## tungsten diboride (WB2) in R-3m
HSE results
density of states within about 0.2 eV of the Fermi level: 0.241 states/eV per atom

## WPtS2Se2 in Cm
r²SCAN+D3(BJ) results
density of states within about 0.2 eV of the Fermi level: 0.483 states/eV per atom